First-principles data

| formula | symmetry | system | functional | remark | result |
|---|---|---|---|---|---|
| a free-standing (001) film of 4 cation layers cut from polar orthorhombic (Pca21) HfO2 | - | polar axis c, with 1 × (OH⁻ added on the positive face and H⁺ added on the negative face) per 26 Å² cell | r2SCAN on r2SCAN+rVV10 geometries | not checked against measurements; sensitive to the arrangement of H | vacuum level offset ΔE_vac (positive polar face minus negative polar face) -0.03 eV |
| c-In2O3 | - | N_O-N_O associate, in its lowest form at each charge | HSE06 | not checked against measurements | relaxation volume in charge state +2 with the Fermi level at the valence band maximum 7.6 Å3; relaxation volume at charge +2, Fermi level at the bottom of the conduction band 19.4 Å3 |
| Nb4CuSi | P4/mcc | r2SCAN structure | LAK + Boltzmann transport with a constant relaxation time | the same calculation in r2SCAN missed its lab check on Hall coefficients for a constant mean free path; the mean Hall coefficient's sign depends on the scattering that is assumed; so anisotropic that a polycrystal's value can lie far from the mean | ordinary Hall coefficient R0 at 295 K in a weak field parallel to a (negative for electron-like carriers) -3.25 ×10⁻¹⁰ m³/C; weak-field ordinary Hall constant at 295 K for a c-axis field (positive if hole-like) 0.607 ×10⁻¹⁰ m³/C; 295 K ordinary Hall coeff. (low field, avg. over directions, − for electrons, + for holes) -1.96 ×10⁻¹⁰ m³/C |
| Mo2C | Pbcn | Al migration by the vacancy mechanism, on Mo's site, paired with a vacancy of Mo, axes a < c < b | HSE06 on r2SCAN geometries | not checked against measurements; a hybrid on so coarse a k-mesh is unreliable in a metal; activation energies built on it missed their lab check | migration energy along [101] 2.70 eV |
| second transition state in the aqueous cleavage of the Si-O bond of SiF3-OPO(OH)2 (a cluster model of phosphosilicate glass) by water | - | 3 further explicit waters, in pure water, associative path; at this point: H transfer | ωB97M-V/SMD//B3LYP-D4 | - | WBI of the Si–O bond to the leaving group 0.64; IAO-derived charge of the silicon center 2.04 e; net atomic charge of the leaving O from IAO population analysis -0.98 e |
| amorphous In-Ga mixed oxide with a molar In-to-Ga ratio of 1:2 | - | O atom (bonded to 3 In and 1 Ga; 3.35 Å from the defect) at an O vacancy (charge 0; the missing O was bonded to 2 In and 2 Ga; nearest metals Ga at 1.5 Å, In at 1.9 Å, In at 2.3 Å, Ga at 2.5 Å and Ga at 3.4 Å) | r²SCAN | not checked against measurements; a learned potential made the glass; with the core hole its sign may differ | ΔEB(O 1s, initial state) with respect to the pristine-film O average -0.38 eV; initial-state O 1s core-level binding energy shift relative to the same atom in the defect-free structure 0.00 eV |
| the reaction CH2C(O)CHC(CH2)O* → CH2CCHC(CH2)O* + O* on Sc/Si-terminated ScSi(010) (axes c < a < b) | - | - | optB88-vdW//rev-vdW-DF2 | the same calculation in rev-vdW-DF2 missed its lab check | Ea from the adsorbed reactant 1.60 eV |
| gaseous InPhCl2 | - | name: dichloro(phenyl)indium | ωB97M-V//ωB97X-D3(BJ) | - | In 5s AO contribution to the excess-electron MO (optimized anion) 32 %; In 5p AO contribution to the excess-electron MO (optimized anion) 31 %; Cl 3p AO contribution to the excess-electron MO (optimized anion) 16 %; C 2p AO contribution to the excess-electron MO (optimized anion) 10 %; fraction of the relaxed anion's excess-electron orbital outside the occupied free-atom shells 7 %; RMS radius of the excess-electron orbital in the relaxed anion 2.2 Å |
| fluorinated anatase TiO2(101), with 10.3 F per nm² | - | reaction Ti(acac)2* + 2 F* → Ti vacancy + TiF2(acac)2(g) at a top Ti atom (originally bonded to 4 O and 2 F), 1.16 nm² cell | r2SCAN+rVV10 | not checked against measurements; crowded by its periodic images | ΔE_des of the etch product 3.46 eV |
| GaN | - | Ge_Ga, charge +1, no free-carrier scattering, 1e20 defects/cm³ | HSE06 (partly with r2SCAN force constants) + T-matrix and Boltzmann transport | the same calculation in r2SCAN missed its lab check on dopants that give free carriers; the defect's scattering is probably a little low | κL (⊥ c, 300 K) 215 W/(m K); phonon thermal conductivity parallel to the c-axis at room temperature 206 W/(m K) |
| a-InGaZnO (In:Ga:Zn = 3:1:1) | - | O atom (neighbours In at 2.04 Å (which has 5 O), In at 2.08 Å (5 O), In at 2.11 Å (5 O); 2.85 Å from the defect) at an O vacancy holding one H (charge -1; as H on metal; the missing O was bonded to 2 In and 1 Zn; nearest metals In at 1.6 Å, In at 2.1 Å, In at 2.2 Å, Zn at 2.6 Å and Zn at 3.1 Å) | r2SCAN ΔSCF | not checked against measurements; a learned potential made the glass; it may ionize in a larger cell; metals trap two of the electrons, and in HSE06 such forms are almost never as stable as charge +1; without the cell's charged background, about 0.2 eV higher per unit of positive charge | ΔBE(O 1s) relative to the O mean in the defect-free film -0.23 eV |
| rutile SnO2 | P42/mnm | C on O's site, charge +2, C1 symmetry | HSE06 at r2SCAN's lattice | - | mean separation of the defect's carbon atom from 2 neighbouring oxygen atoms 1.281 Å |